Q: What does HSE06 hybrid DFT give for the vacancy–Ge complex (V_C–Ge_Si) in 4H-SiC (on a hexagonal Si lattice site and a quasi-cubic C lattice site, total spin moment 1 μB in the +1 charge state and 0 μB in the 0 charge state) (remark: such values missed their lab check)?
A: The emission width at 0 K (electron capture at charge +1) is 0.38 eV and the emission width at 0 K (hole capture at charge 0) is 0.41 eV.